Relaxed structures from a DFT study of Te on As's site in Al2SbAs (P-4m2)

They can include metastable forms and reference structures, such as a clean host or a free molecule. Learned potentials proposed many of the starting structures, and made any amorphous part.

A periodic cell (Al24As11Sb12Te, charge +1), relaxed in r2SCAN+rVV10:
48
Lattice="-4.1789 -8.3578 -5.9181 4.1789 -8.3578 5.9181 -8.3578 4.1789 5.9181" pbc="T T T"
As -6.32 -6.275 -2.951
Al -2.103 -12.556 -1.614
Al -6.278 -8.374 -1.613
Al -6.273 -4.171 -1.627
Al -2.084 -8.557 -1.472
Al -2.089 -3.987 -1.472
Sb -4.214 -8.359 0.019
Sb -8.356 -4.214 -0.025
Sb -4.219 -4.177 0.021
Al -0.2 -14.627 1.461
Al -8.159 -2.089 1.473
Al -4.194 -10.458 1.597
Al -0.018 -10.449 1.608
Al -8.331 -6.281 1.593
Al -4.162 -6.269 1.607
Al -0.008 -6.269 1.609
Al -4.161 -2.079 1.599
Al -0.003 -2.087 1.609
As -6.279 -10.45 2.948
As -10.434 -6.31 2.932
As -2.104 -10.439 2.954
As -6.254 -6.281 2.958
As -2.083 -6.264 2.964
Te -10.446 -2.092 2.954
As -6.221 -2.088 2.99
As -2.082 -2.101 2.96
Al -6.273 -12.524 4.3
Al -6.266 -8.374 4.303
Al -2.08 -8.352 4.308
Al 2.072 -8.341 4.306
Al -6.251 -4.199 4.311
Al -2.086 -4.181 4.323
Al -6.256 0.021 4.314
Sb -0.001 -8.36 5.918
Sb -8.363 -8.321 5.89
Sb -4.174 -8.324 5.896
Sb -8.313 -4.181 5.942
Sb -4.174 -4.178 5.917
Sb 0.002 -4.178 5.916
Sb -8.316 0.001 5.943
Sb -4.174 -0.003 5.916
Sb -8.363 4.142 5.89
Al -4.174 -6.256 7.513
Al -0.034 -6.267 7.499
Al -4.185 -2.091 7.503
As -2.099 -6.26 8.877
As -6.274 -6.231 8.854
As -6.268 -2.092 8.865

A periodic cell (Al48As23Sb24Te, charge +1), relaxed in r2SCAN+rVV10:
96
Lattice="0 8.3578 11.8363 8.3578 -12.5367 0 8.3578 12.5367 0" pbc="T T T"
Al 8.153 -10.446 1.468
Al 4.386 2.09 1.467
Al 8.34 -6.25 1.596
Al 4.198 -2.11 1.6
Al 8.363 -2.086 1.591
Al 12.531 -2.089 1.594
Al 8.383 2.09 1.588
Al 12.507 2.09 1.586
Al 4.194 6.288 1.599
Al 8.362 6.267 1.591
Al 12.533 6.266 1.591
Al 8.342 10.429 1.6
As 10.444 -6.21 2.938
As 10.448 10.391 2.939
As 6.261 -6.265 2.959
As 6.277 -2.095 2.96
As 10.446 -2.073 2.958
Te 2.092 2.089 2.96
As 6.316 2.091 2.982
As 10.445 2.089 2.963
As 14.575 2.089 2.977
As 6.276 6.274 2.958
As 10.447 6.254 2.954
As 6.26 10.444 2.959
Al 6.267 -4.18 4.327
Al 10.447 -4.142 4.331
Al 6.285 -0.016 4.321
Al 10.446 0.005 4.325
Al 14.61 -0.015 4.322
Al 6.285 4.197 4.323
Al 10.447 4.175 4.319
Al 14.608 4.193 4.32
Al 10.446 8.322 4.33
Al 6.269 8.359 4.327
Al 2.088 4.39 4.447
Al 10.447 12.326 4.452
Sb 8.355 -4.177 5.922
Sb 4.215 -0.006 5.94
Sb 8.363 -0.001 5.924
Sb 12.532 -0.002 5.925
Sb 4.212 4.186 5.937
Sb 8.368 4.177 5.92
Sb 12.529 4.179 5.92
Sb 16.681 4.191 5.938
Sb 4.182 8.361 5.92
Sb 8.356 8.353 5.923
Sb 12.538 8.353 5.92
Sb 8.324 12.536 5.943
Al 8.349 -6.254 7.531
Al 8.353 -2.089 7.516
Al 4.169 2.092 7.524
Al 8.356 2.09 7.513
Al 12.539 2.09 7.513
Al 4.188 6.282 7.527
Al 8.36 6.263 7.516
Al 12.532 6.265 7.515
Al 4.183 10.447 7.517
Al 8.351 10.436 7.528
Al 12.541 10.434 7.528
Al 8.367 14.635 7.524
As 6.27 -2.093 8.883
As 10.446 -2.09 8.872
As 6.262 2.095 8.87
As 10.447 2.09 8.872
As 2.091 6.27 8.877
As 6.275 6.27 8.879
As 10.446 6.264 8.876
As 14.617 6.269 8.878
As 6.266 10.443 8.885
As 10.445 10.447 8.88
As 6.273 14.63 8.87
As 10.447 14.632 8.882
Al 6.255 0.008 10.225
Al 10.446 -0.004 10.222
Al 2.089 4.185 10.243
Al 6.268 4.18 10.237
Al 10.448 4.177 10.238
Al 14.625 4.179 10.236
Al 2.088 8.365 10.227
Al 6.28 8.351 10.236
Al 10.449 8.353 10.236
Al 14.615 8.351 10.233
Al 6.279 12.544 10.226
Al 10.446 12.537 10.238
Sb 8.353 0.037 11.811
Sb 4.181 4.172 11.83
Sb 8.357 4.186 11.828
Sb 12.538 4.185 11.83
Sb 4.181 8.317 11.817
Sb 8.364 8.359 11.832
Sb 12.537 8.356 11.834
Sb 8.358 12.538 11.831
Sb 12.535 12.538 11.83
Sb 4.181 12.576 11.813
Sb 8.355 16.71 11.829
Sb 8.355 20.857 11.818

A periodic cell (Al24As11Sb12Te, charge +1), relaxed in HSE06:
48
Lattice="-4.1789 -8.3578 -5.9181 4.1789 -8.3578 5.9181 -8.3578 4.1789 5.9181" pbc="T T T"
As -6.317 -6.276 -2.955
Al -2.103 -12.555 -1.611
Al -6.276 -8.373 -1.608
Al -6.271 -4.174 -1.622
Al -2.085 -8.551 -1.472
Al -2.09 -3.991 -1.47
Sb -4.21 -8.364 0.018
Sb -8.352 -4.209 -0.023
Sb -4.215 -4.176 0.021
Al -0.197 -14.628 1.46
Al -8.16 -2.089 1.47
Al -4.195 -10.459 1.596
Al -0.016 -10.451 1.604
Al -8.333 -6.28 1.589
Al -4.164 -6.271 1.601
Al -0.006 -6.267 1.602
Al -4.159 -2.078 1.597
Al 0 -2.085 1.605
As -10.434 -6.306 2.936
As -6.28 -10.452 2.954
As -2.102 -10.443 2.954
As -6.256 -6.277 2.958
As -2.083 -6.264 2.958
Te -10.448 -2.091 2.956
As -6.223 -2.088 2.986
As -2.079 -2.098 2.959
Al -6.272 -12.527 4.308
Al -6.265 -8.372 4.306
Al -2.08 -8.351 4.308
Al 2.071 -8.342 4.309
Al -6.25 -4.197 4.318
Al -2.085 -4.181 4.323
Al -6.257 0.018 4.319
Sb -0.004 -8.358 5.917
Sb -8.363 -8.328 5.89
Sb -4.171 -8.328 5.896
Sb -8.32 -4.183 5.939
Sb -4.17 -4.178 5.916
Sb 0.001 -4.178 5.915
Sb -8.324 0.005 5.94
Sb -4.173 -0.003 5.916
Al -4.175 -6.258 7.509
Al -0.035 -6.266 7.497
Al -4.186 -2.092 7.501
As -2.102 -6.263 8.879
As -6.273 -6.236 8.859
As -6.268 -2.091 8.867
Sb -4.188 -4.212 11.808

A periodic cell (Al24As11Sb12Te, net moment 1 μB), relaxed in HSE06:
48
Lattice="-4.1789 -8.3578 -5.9181 4.1789 -8.3578 5.9181 -8.3578 4.1789 5.9181" pbc="T T T"
As -6.323 -6.27 -2.951
Al -2.102 -12.546 -1.615
Al -6.275 -8.368 -1.612
Al -6.27 -4.167 -1.624
Al -2.084 -8.544 -1.481
Al -2.09 -3.982 -1.48
Sb -4.177 -12.53 -0.003
Sb -8.35 -8.355 -0.002
Sb -4.209 -8.358 0.017
Sb -8.353 -4.2 -0.021
Sb -4.213 -4.167 0.019
Al -0.205 -14.619 1.468
Al -8.152 -2.081 1.478
Al -4.195 -10.452 1.598
Al -0.017 -10.444 1.607
Al -8.329 -6.273 1.592
Al -4.162 -6.264 1.601
Al -0.005 -6.259 1.602
Al -4.159 -2.072 1.6
Al 0.002 -2.076 1.608
As -10.43 -6.299 2.934
As -6.279 -10.445 2.955
As -2.104 -10.436 2.954
As -6.251 -6.273 2.958
As -2.081 -6.257 2.957
Te -10.448 -2.085 2.95
As -6.219 -2.081 2.991
As -2.077 -2.093 2.957
Al -6.272 -12.519 4.307
Al -6.264 -8.366 4.306
Al -2.078 -8.344 4.303
Al 2.072 -8.332 4.306
Al -6.248 -4.192 4.315
Al -2.084 -4.174 4.319
Al -6.256 0.026 4.317
Sb -0.004 -8.352 5.917
Sb -8.365 -8.32 5.891
Sb -4.169 -8.322 5.897
Sb -8.32 -4.176 5.938
Sb -4.169 -4.172 5.917
Sb -8.324 0.014 5.939
Al -4.176 -6.251 7.515
Al -0.035 -6.261 7.5
Al -4.185 -2.085 7.505
As -2.101 -6.254 8.88
As -6.274 -6.224 8.858
As -6.269 -2.082 8.866
Sb -4.188 -4.202 11.81

A periodic cell (Al24As11Sb12Te, charge +1), relaxed in DD-RSH-CAM:
48
Lattice="-4.1789 -8.3578 -5.9181 4.1789 -8.3578 5.9181 -8.3578 4.1789 5.9181" pbc="T T T"
As -6.317 -6.276 -2.954
Al -2.102 -12.555 -1.612
Al -6.276 -8.373 -1.609
Al -6.271 -4.174 -1.623
Al -2.085 -8.548 -1.475
Al -2.09 -3.994 -1.472
Sb -4.21 -8.363 0.018
Sb -8.353 -4.209 -0.022
Sb -4.216 -4.177 0.021
Al -0.195 -14.628 1.462
Al -8.162 -2.089 1.472
Al -4.195 -10.458 1.596
Al -0.016 -10.451 1.604
Al -8.333 -6.28 1.59
Al -4.164 -6.271 1.602
Al -0.007 -6.267 1.603
Al -4.16 -2.079 1.597
Al -0.001 -2.085 1.606
As -10.434 -6.306 2.936
As -6.28 -10.452 2.953
As -2.102 -10.442 2.954
As -6.255 -6.277 2.958
As -2.083 -6.264 2.959
Te -10.448 -2.091 2.956
As -6.223 -2.088 2.986
As -2.079 -2.098 2.959
Al -6.272 -12.527 4.307
Al -6.265 -8.372 4.305
Al -2.08 -8.351 4.308
Al 2.072 -8.342 4.308
Al -6.25 -4.197 4.317
Al -2.085 -4.181 4.322
Al -6.257 0.018 4.318
Sb -0.003 -8.358 5.917
Sb -8.363 -8.327 5.89
Sb -4.172 -8.328 5.897
Sb -8.319 -4.182 5.939
Sb -4.171 -4.178 5.916
Sb 0.002 -4.178 5.915
Sb -8.323 0.004 5.94
Sb -4.173 -0.003 5.916
Al -4.176 -6.258 7.51
Al -0.035 -6.266 7.498
Al -4.186 -2.092 7.502
As -2.102 -6.262 8.879
As -6.274 -6.236 8.858
As -6.269 -2.091 8.868
Sb -4.187 -4.212 11.808

A periodic cell (Al24As11Sb12Te, net moment 1 μB), relaxed in DD-RSH-CAM:
48
Lattice="-4.1789 -8.3578 -5.9181 4.1789 -8.3578 5.9181 -8.3578 4.1789 5.9181" pbc="T T T"
As -6.325 -6.272 -2.948
Al -2.101 -12.543 -1.61
Al -6.277 -8.371 -1.609
Al -6.274 -4.166 -1.624
Al -2.082 -8.545 -1.474
Al -2.091 -3.977 -1.472
Sb -4.176 -12.53 -0.003
Sb -8.354 -8.353 0
Sb -4.21 -8.355 0.014
Sb -8.351 -4.206 -0.021
Sb -4.219 -4.172 0.017
Al -0.207 -14.617 1.461
Al -8.15 -2.082 1.473
Al -4.193 -10.452 1.593
Al -0.019 -10.443 1.603
Al -8.328 -6.274 1.593
Al -4.159 -6.266 1.598
Al -0.005 -6.26 1.602
Al -4.158 -2.074 1.594
Al -0.001 -2.077 1.602
As -6.279 -10.446 2.948
As -10.434 -6.299 2.93
As -2.104 -10.432 2.956
As -6.249 -6.276 2.96
As -2.081 -6.258 2.961
Te -10.447 -2.076 2.955
As -6.215 -2.08 2.993
As -2.078 -2.095 2.958
Al -6.269 -12.516 4.309
Al -6.264 -8.37 4.306
Al -2.082 -8.344 4.31
Al 2.073 -8.333 4.311
Al -6.248 -4.194 4.317
Al -2.083 -4.175 4.322
Al -6.258 0.029 4.32
Sb -0.004 -8.353 5.917
Sb -8.361 -8.316 5.89
Sb -4.173 -8.318 5.898
Sb -8.313 -4.175 5.939
Sb -4.171 -4.173 5.917
Sb -8.319 0.01 5.94
Al -4.175 -6.251 7.513
Al -0.036 -6.261 7.496
Al -4.188 -2.086 7.501
As -2.1 -6.251 8.882
As -6.274 -6.221 8.853
As -6.268 -2.083 8.871
Sb -4.186 -4.204 11.808
